First-principles data

[HISS] Pd6ZnIn5 in C2/m, (010) facet, 20.5 Å thick layer: work function = 4.60 eV
[N12] Sc5AsSe5 in C2/m, (100) facet, 11.4 Å thick layer: work function = 3.49 eV
[HSE12s] Zr4CoAg in P4/mmm, (110) facet, 6.8 Å thick layer (remark: doubtful): work function = 3.81 eV
[PBEsol] Zr3Ti2Zn in P4/mmm, (110) facet, 6.4 Å thick layer: work function = 3.93 eV